| Formula | Symmetry | Theory | Real part ε$_{1}$ of the complex permittivity for 633 nm light | Imaginary dielectric function ε$_{2}$(633 nm) |
|---|---|---|---|---|
| Sc-Ni-Ir compound Sc$_{4}$NiIr$_{2}$ | R$\bar{3}$m | DFT (r2SCAN) | -3.7 | 16 |
| Ni-Pd-Pt compound Ni$_{2}$PdPt | P4/mmm | DFT (r2SCAN) | -17 | 22 |
| Pt$_{2}$HfGe (platinum hafnium germanide) | Cmcm | DFT (r2SCAN) | 15 | 20 |
| Ba2CoIr | R3m | r2SCAN+rVV10 | 1.9 | 14 |
| MgHf$_{4}$N$_{5}$ (magnesium hafnium nitride) | I4/m | DFT (r2SCAN) | -11 | 5.7 |
| Ca2RhSb2 | C2/m | r2SCAN+rVV10 | 4.6 | 11 |
| Y$_{2}$Hf$_{2}$N$_{3}$ (yttrium hafnium nitride) | C2/m | DFT (r2SCAN) | -1.7 | 9.8 |
| Au | Im-3m | DFT (r2SCAN) | -13 | 4.2 |
| Cu$_{6}$Zn$_{8}$Si (copper zinc silicide) | R$\bar{3}$ | DFT (r2SCAN) | -14 | 18 |
| Ca$_{4}$Ag$_{2}$Ge (calcium silver germanide) | R$\bar{3}$m | DFT (r2SCAN) | -6.7 | 17 |
| Sc$_{6}$Co$_{2}$Ge (scandium cobalt germanide) | Immm | DFT (r2SCAN) | 1.9 | 21 |
| BaScP (barium scandium phosphide) | P4/nmm | r2SCAN+rVV10 | 4.8 | 4.3 |
| Sr-Ir-Ga-Sn compound Sr$_{2}$Ir$_{4}$GaSn$_{3}$ | P$\bar{4}$m2 | DFT (r2SCAN) | -3.5 | 17 |
| Y3Pt2Au | P4/mmm | DFT (r2SCAN) | -4.0 | 7.4 |
| Pa-Ru compound PaRu$_{3}$ | Pm$\bar{3}$m | DFT (r2SCAN) | -14 | 25 |
| Sc-V-Mn compound ScV$_{4}$Mn$_{5}$ | P4/mmm | DFT (r2SCAN) | 3.7 | 17 |
| BiY$_{4}$PSe$_{2}$ | P2/m | r2SCAN+rVV10 | 4.8 | 5.3 |
| Sr-Ni-In compound SrNiIn | C2/m | DFT (r2SCAN) | -4.7 | 13 |
| Y-Rh-Cu compound Y$_{3}$RhCu$_{2}$ | P$\bar{3}$m1 | DFT (r2SCAN) | -3.8 | 8.6 |
| BaMnRuAs$_{2}$ (barium manganese ruthenium arsenide) | I$\bar{4}$m2 | DFT (r2SCAN) | 2.7 | 12 |
| Mg7Bi | P-6m2 | DFT (r2SCAN) | -31 | 26 |
| Fe-Co-Ni-Ga compound FeCoNiGa | F$\bar{4}$3m | DFT (r2SCAN) | -1.2 | 17 |
| Mg2IrPd | P4/mmm | DFT (r2SCAN) | -5.7 | 22 |
| PaHBr$_{2}$ | R3m | r2SCAN+rVV10 | 2.5 | 1.2 |